Simulation summary

harmonic transition-state theory on RPBE//rev-vdW-DF2 predicts that the reaction of adsorbed SiH$_{4}$ with adsorbed Cl to form adsorbed SiH$_{3}$ and adsorbed HCl on the Si-terminated (111) facet of NiSi$_{2}$ (remark: only an estimate, as no saddle converged) has a log10(k$_{f}$/s⁻¹) at 200 °C, per site at unit coverages of -4.4, a log10(k$_{f}$/s⁻¹) at 300 °C, per site at unit coverages of -1.7, a log10(k$_{f}$/s⁻¹) at 400 °C, per site at unit coverages of 0.2 and a base-10 logarithm of the per-site reverse rate constant in s⁻¹ at 300 °C and unit coverages of 3.5.

r2SCAN meta-GGA gives an O atom (bonded to 4 In; 3.32 Å from the defect) at interstitial H (charge -1; as a hydroxyl; nearest metals In at 2.7 Å, In at 2.7 Å, In at 3.0 Å, In at 3.3 Å and In at 3.5 Å) in amorphous 3:1:1 indium-gallium-zinc oxide (remark: not checked against measurements; a learned potential made the glass; it may ionize in a larger cell; metals trap two of the electrons, and in HSE06 such forms are almost never as stable as charge +1; without the cell's charged background, about 0.2 eV higher per unit of positive charge; with the core hole its sign may differ) an O 1s binding energy shift in the initial-state approximation, relative to the O mean in the pristine film of -0.14 eV and an initial-state contribution to the O 1s binding energy shift, referenced to the same atom with no defect present of -0.12 eV.

transition-state theory on HSE06-D3(BJ)//r2SCAN+rVV10 predicts that the ligand transfer F* + AlCl(CH3)2 → CH3* + AlFCl(CH3), which hands CH3 to a top Al atom (originally bonded to 2 O and 2 F) on amorphous Al2O3 with 7.2 F per nm² (1.11 nm² cell) (remark: r2SCAN+rVV10 missed its lab check on barriers; a higher saddle may lie on the way; one patch of a glass that a learned potential made; the products lie above the transition state; the surface is metastable, as it has a lower form) has a log10 of the first-order rate constant in s⁻¹ for reaction of the adsorbed reactant at 150 °C of -0.2, a log10 of the first-order rate constant in s⁻¹ for reaction of the adsorbed reactant at 250 °C of 2.2 and a log10 of the first-order rate constant in s⁻¹ for reaction of the adsorbed reactant at 350 °C of 3.9.

r2SCAN meta-GGA predicts that a free-standing 0.78 nm diameter [100] nanowire of TaP (tantalum monophosphide) (I4$_{1}$md, #109) (Ta$_{5}$P$_{5}$ per period, 10 atoms in total) has a fractional coordination loss 1 − ⟨Z⟩/Z$_{bulk}$ of the ideal cut (neighbors within 3.03 Å) of 27 % and a ratio of undercoordinated to total atoms N$_{uc}$/N$_{tot}$ for the ideal bulk truncation of 80 %.

r2SCAN-D4//ωB97X-D3(BJ) predicts that the gas-phase ion-pair formation e⁻ + Me2SO → CH3S(O)CH2⁺ (rearranged) + H⁻ + e⁻ (parent molecule: dimethyl sulfoxide) (remark: not checked against measurements) has a thermochemical threshold at 0 K of 10.85 eV.

LDA on r2SCAN+rVV10 geometries gives a shorted MIM capacitor with a wurtzite GaN(0001) dielectric and Ag(111) electrodes (idealized single-domain stack with sharp interfaces, film of 8 cation planes, its in-plane lattice imposed on cubic close-packed Ag) (remark: not checked against measurements) an E$_{z}$ in the film (+z along the out-of-plane polarization) of -4.4 MV/cm.

r2SCAN meta-GGA predicts that interstitial Ir in IrAl (Pm-3m) (remark: this method missed its lab check on diffusion in compounds) has a migration barrier of 0.46 eV.

r2SCAN-D4//PBE0-D3(BJ) predicts that the gas-phase reaction Al(Me-amd)(CH3)2 → Al(Me-amd) + C2H6 (Me-amd: N,N'-dimethylacetamidinate) (remark: not checked against measurements) has a reaction enthalpy Δ$_{r}$H at T = 298 K of 199.9 kJ/mol.

r2SCAN meta-GGA gives an H atom (of a hydroxyl; nearest O at 0.979 and 2.12 Å; its O has Ga at 2.02 Å (which has 5 O), Zn at 2.07 Å (4 O), In at 2.48 Å (6 O)) at interstitial H (charge +1; as a hydroxyl; nearest metals Ga at 2.5 Å, Zn at 2.6 Å, In at 2.8 Å, In at 2.8 Å and In at 3.0 Å) in amorphous 2:2:1 indium-gallium-zinc oxide (remark: such values missed their lab check, which had only other elements; a learned potential made the glass) a C_Q (e²qQ/h) of ²H of 0.258 MHz and an electric field gradient asymmetry parameter of 0.07.

rev-vdW-DF2 predicts that CH$_{2}$C(CH)CH$_{2}$ adsorbed on the Ru(10$\bar{1}$1) surface has a closest C(ads)–Ru(surf) contact of 2.07 Å, a maximum C–H bond distance in the adsorbate of 1.11 Å and a maximum C–C bond distance in the adsorbate of 1.48 Å.

r2SCAN meta-GGA predicts that an oxygen interstitial (O$_{i}$) in TiN (titanium(III) nitride) (Fm$\bar{3}$m, #225) (P_H$_{2}$O = P_H$_{2}$ = 1 bar, solid solution only, compounds not considered) (remark: not checked against measurements) has a log10 of the oxygen solubility (atoms per host atom) at 100 °C of -60.7, a log10 of the oxygen solubility (atoms per host atom) at 400 °C of -34.8 and a log10 of the oxygen solubility (atoms per host atom) at 800 °C of -22.6.

LAK on r2SCAN geometries gives an O atom (neighbours Ga at 1.86 Å (which has 5 O), Zn at 2.01 Å (4 O), In at 2.19 Å (6 O), In at 2.52 Å (6 O); 2.33 Å from the defect) at interstitial H (charge 0; as H on metal; nearest metals Zn at 1.8 Å, In at 2.0 Å, In at 2.7 Å, Zn at 2.9 Å and Zn at 3.6 Å) in amorphous 5:1:3 indium-gallium-zinc oxide (remark: a learned potential made the glass; the structure isn't a minimum in HSE06; this form is never the stable one in HSE06) a s-like net spin within the atom's PAW radius of 0.004 electrons and a p-orbital spin population in the atom's PAW sphere of 0.089 electrons.

HSE06 on r2SCAN geometries predicts that an In atom (neighbours O at 2.04, 2.09, 2.10, 2.18 and 2.33 Å; nearest metal Ga at 2.98 Å; 4.19 Å from the defect) at an O vacancy (charge +1; the missing O was bonded to 2 In and 1 Ga; nearest metals Ga at 2.0 Å, In at 2.3 Å, In at 2.6 Å, Zn at 2.8 Å and In at 3.1 Å) in amorphous InGaZnO$_{4}$ quenched at 270 K/ps (remark: not checked against measurements; a learned potential made the glass; this method's Ga and In couplings were 30 to 70% too small in two measured radicals; the isotropic part lacks core polarization; this form is never the stable one in HSE06) has an A$_{iso}$(¹¹⁵In) of 159 MHz, a smallest-magnitude eigenvalue of the In-115 hyperfine matrix of 156 MHz, a ¹¹⁵In hyperfine coupling tensor principal component (intermediate in magnitude) of 157 MHz and a largest-magnitude principal value of the ¹¹⁵In hyperfine tensor of 163 MHz.

optB88-vdW//rev-vdW-DF2 gives the reaction AlH3(N(CH3)3)* → AlH3* + N(CH3)3* on Al-terminated θ-CuAl2(001) precovered with 21.9 Cu per nm² (slab area 1.46 × 10⁻¹⁴ cm² per cell) (remark: the same calculation in rev-vdW-DF2 missed its lab check on clean surfaces' barriers; the layer has a lower arrangement that the search missed; the barrier may be far too high, as the path may not begin at the reactant's lowest pose; the surface itself rearranges; counts from the reactant's rearranged layer; the top may be too high, as its layer is in a higher form than the reactant's; the layer is metastable) an E$_{TS}$ relative to the gas-phase reactant of -0.97 eV and a transition-state energy relative to that on the clean surface, both referenced to the gas phase of -0.06 eV.

HSE06 hybrid DFT gives an O vacancy in an a-Ta$_{2}$O$_{5}$ stack contacted on both sides by TiN(001) electrodes (interface #1, 3.9 Å from the electrode's outermost atomic layer, in amorphous Ta$_{2}$O$_{5}$, CN = 2 (Ta), 8.6×10¹³/cm²) (remark: one site in one model) a number of electrons the electrode gains from the defect, from Bader analysis of 0.00 and a shortest distance across the vacancy, Ta-Ta of 3.11 Å.

DFT-LDA predicts that a periodic (001) heterostructure of alternating SrTiO$_{3}$ and BaTiO$_{3}$ perovskite layers (1 and 1 cation planes in turn, stress-free, space group Cm, pseudocubic axes a ≤ b) (remark: the same calculation in PBEsol on the r2SCAN+rVV10 structure missed its lab check) has an electronic contribution to the permittivity along a of 6.30, an ion-clamped dielectric constant along b of 6.30 and an optical dielectric constant along the c axis of 6.37.

DFT-LDA gives layered hexagonal AlN co-doped with 8.33 cat% Mg and 4.17 cat% Ta, held flat (fully relaxed Al$_{42}$Mg$_{4}$Ta$_{2}$N$_{48}$ supercell, one special quasi-random structure) (remark: not checked against measurements) a relative energy with respect to the wurtzite phase of 127.6 meV per formula unit.

HSE06-D3(BJ)//r2SCAN+rVV10 gives the etch step (*O)3SiH + HF(g) → (*O)3SiF + H2(g) (HF replacing H) on α-cristobalite SiO2(101) with 4.9 Si-H per nm² (simulation box with 1.63 nm² in-plane area) a calculated band gap of the thin slab before the reaction step, including surface states of 8.43 eV, a highest occupied level of the slab relative to the vacuum level before reaction of -8.94 eV, a lowest unoccupied level of the slab relative to the vacuum level before reaction of -0.51 eV, a calculated E$_{g}$ of the thin slab at the TS, surface states included of 8.27 eV, a calculated band gap E$_{g}$ of the thin slab after reaction (surface states included, any gas-phase product removed) of 8.49 eV and a position of the slab's highest occupied electronic level after the step and loss of any gaseous product (vacuum level set to zero) of -9.12 eV.

r2SCAN+rVV10 predicts that an NbOI2-type monolayer of NbOCl2 (relaxed from a polar start) (remark: not checked against measurements) has a valence band maximum relative to the vacuum above (at 0.67 of the way from X to S) of -6.306 eV and an E$_{CBM}$(Y) − E$_{vac}$ (top side) of -5.195 eV.

transition-state theory on rev-vdW-DF2//r2SCAN+rVV10 gives the etch step (*Si)2(*SiCl)Si• + CH2F2(g) → (*Si)2(*SiCl)SiF + CH2F(g) (the dangling bond taking F from CH2F2) on dimerized Si(100)-(2×1) with one terminal Si-Cl bond per dimer atom (simulation box with 1.18 nm² in-plane area) (remark: r2SCAN+rVV10 missed its lab check on barriers; semilocal DFT tends to lower or remove radicals' barriers) a log base 10 of the number of barrier crossings per second per open site from the gas at 25 °C and 1 Torr of -3.5, a log base 10 of the number of barrier crossings per second per open site from the gas at 250 °C and 1 Torr of -0.6, a log base 10 of the number of barrier crossings per second per open site from the gas at 600 °C and 1 Torr of 1.2, a base-10 logarithm of the first-order rate constant in s⁻¹ for reaction of the adsorbed reactant at 25 °C of 4.0 and a base-10 logarithm of the first-order rate constant in s⁻¹ for reaction of the adsorbed reactant at 250 °C of 7.8.

DD-RSH-CAM predicts that silicon substituting for barium (Si$_{Ba}$) in tetragonal barium metatitanate (P4mm, #99) (remark: the perfect host is probably unstable at 0 K; a further charge may be stable) has a highest stable charge q of 2 e and a q$_{min}$ (lowest stable charge state) of 0.00 e.

optB88-vdW//rev-vdW-DF2 gives CCHCHCHCHC(ads) → CCHCHCCHC(ads) + H(ads) on Si-terminated C54-phase TiSi$_{2}$(111) (remark: not checked against measurements; the surface itself rearranges) an energy of reaction with all species adsorbed separately of 0.03 eV.

HSE06 hybrid DFT gives a complex of aluminum substituting for hafnium and a vacant oxygen site (Al$_{Hf}$–Va$_{O}$) in HfZrO$_{4}$ (hafnium zirconate) (Pc, #7) (polar orthorhombic phase, Hf and Zr in alternate (001) planes, charge 0, spin 1/2, on the O site with 2 Hf and 2 Zr at a mean 2.19 Å, about C1 symmetry, nucleus: Zr with 6 O at 2.04 to 2.28 Å, 3.45 Å from the atom with the most spin) (remark: hardly checked against measurements for such a metal; much of the isotropic part may be the PAW potential's error; the isotropic part is numerically unsure by about 3 MHz; the orbital term is left out, and may be large; the isotropic part lacks core polarization) a ⁹¹Zr principal hyperfine coupling constant of smallest magnitude of -0.20 MHz, an intermediate-magnitude principal value of the ⁹¹Zr hyperfine tensor of 4.51 MHz and a largest-magnitude principal value of the ⁹¹Zr hyperfine tensor of -22.4 MHz.

HISS predicts that Pt on Ga's site in CuAu-I ordered InGaAs2 (P-4m2) (net spin 1 μB at charge 0 and 0 μB at charge -1) (remark: such values missed their lab check) has an E(q = 0, R$_{eq}$ of q = -1) − E(q = 0, R$_{eq}$ of q = 0) of 0.20 eV, a mean number of phonons emitted (Huang–Rhys factor) on relaxing in charge state 0 from the charge -1 geometry of 19, an effective harmonic phonon energy of the q = 0 potential energy curve in the 0/-1 configuration coordinate diagram of 10 meV, an E(q = -1, R$_{eq}$ of q = 0) − E(q = -1, R$_{eq}$ of q = -1) of 0.17 eV, a mean number of phonons emitted (Huang–Rhys factor) on relaxing in charge state -1 from the charge 0 geometry of 17 and an effective harmonic phonon energy of the q = -1 potential energy curve in the 0/-1 configuration coordinate diagram of 9 meV.

r2SCAN meta-GGA predicts that an In atom (neighbours O at 2.07, 2.13, 2.15, 2.23 and 2.24 Å; nearest metal Zn at 3.03 Å; 2.29 Å from the defect) at an O vacancy (charge +1; the missing O was bonded to 3 In; nearest metals In at 1.8 Å, In at 2.3 Å, In at 3.4 Å, In at 3.6 Å and In at 3.7 Å) in In-Zn-O in the amorphous phase (In:Zn at. ratio 2:1) (remark: a learned potential made the glass; it may ionize in a larger cell; this form is never the stable one in HSE06) has a s-like net spin within the atom's PAW radius of 0.022 electrons, a p-orbital spin population in the atom's PAW sphere of 0.024 electrons and a local d spin magnetization in the PAW sphere of 0.010 electrons.

ωB97M-V//r2SCAN+rVV10 predicts that TiCl4 adsorbed on a free monolayer of MoS2, with one top S in 16 missing (coverage 0.72 per nm², intact) (remark: not checked against measurements) has an E$_{ads}$ (negative for stable adsorption) of -0.59 eV.

r2SCAN+rVV10 gives the etch step (*Ge)SiCl3 → *GeCl + SiCl2(g) (SiCl2 leaving; once the site has reacted with 2 HCl) on (2×1)-reconstructed Si$_{0.5}$Ge$_{0.5}$(100) surface with each dimer atom terminated by one chlorine atom (reactant geometry at the Si center: r(Si-Cl) = 2.03, 2.03, 2.04 Å, r(Si-Ge) = 2.43 Å, the 2.03 and 2.43 Å bonds both dissociate, in-plane cell area 1.22 nm²) (remark: includes the strain of a crowded layer; its k-points omit Γ, so the gap may be too wide; may include the relief of strain in an etched pit; one random arrangement of the alloy) a position of the slab's highest occupied electronic level after the step and loss of any gaseous product (vacuum level set to zero) of -6.39 eV and a lowest unoccupied orbital energy ε$_{LUMO}$ of the slab relative to E$_{vac}$ (post-step, any volatile product removed) of -4.74 eV.

CCSD(T)//PBE0-D3(BJ) gives the gas-phase reaction In(NEtMe)3 + NH3 → In(NH2)(NEtMe)2 + HNEtMe (remark: not checked against measurements) a reaction enthalpy ΔH$_{r}$ at T = 298 K of -0.8 kJ/mol.

DFT-LDA gives wurtzite AlN doped with 16.7% In on the cation sites, with the dopants aligned in continuous columns along the c axis (Al$_{40}$In$_{8}$N$_{48}$ supercell, zero stress, monodomain) (remark: not checked against measurements) an elastic constant C$_{11}$ of 359 GPa, an elastic constant C$_{12}$ of 139 GPa, an elastic constant C$_{13}$ of 109 GPa, an elastic constant C$_{33}$ of 354 GPa and an elastic constant C$_{44}$ of 100 GPa.

RPBE on rescaled r2SCAN geometries gives a free-standing 1.09 nm diameter [111] nanowire of PtAl (P2$_{1}$3, #198) (Al$_{27}$Pt$_{27}$ per period, 54 atoms in total) (remark: not checked against measurements; partly reconstructed from the ideal cut) an energy ΔE above the bulk crystalline phase (T = 0 K) of 0.582 eV per atom and an excess energy normalized by the nominal surface area at 0 K of 1.70 J/m^2.

r2SCAN+rVV10//rev-vdW-DF2 predicts that an adlayer of NH2 on Si-terminated TaSi2(10-12) (1.53 nm² cell) (remark: not checked against measurements; the surface itself rearranges) has an E$_{form}$ per adsorbate (mean, 5.9 nm⁻², reference states NH$_{3}$(g), H$_{2}$(g)) of -0.98 eV, an E$_{form}$ per adsorbate (mean, 7.9 nm⁻², reference states NH$_{3}$(g), H$_{2}$(g)) of -0.92 eV, an E$_{form}$ per adsorbate (mean, 9.8 nm⁻², reference states NH$_{3}$(g), H$_{2}$(g)) of -0.72 eV, an E$_{form}$ per adsorbate (mean, 11.8 nm⁻², reference states NH$_{3}$(g), H$_{2}$(g)) of -0.60 eV and an E$_{form}$ per adsorbate (mean, 15.7 nm⁻², reference states NH$_{3}$(g), H$_{2}$(g)) of -0.35 eV.

ωB97M-V//ωB97X-D3(BJ) gives gaseous Ru(allyl)I(CO) (name: (allyl)(carbonyl)iodoruthenium) a Ru 4d character of the excess-electron orbital in the relaxed anion of 77 %, an I 5p character of the excess-electron orbital in the relaxed anion of 11 %, a C 2p character of the excess-electron orbital in the relaxed anion of 7 % and an RMS orbital radius of the additional electron in the relaxed negative ion of 1.6 Å.